DFT results

## BaSrVO₄ [Cmcm]
DFT-r2SCAN results
average distance from Ba to its 9 nearest neighbors: 2.735 Å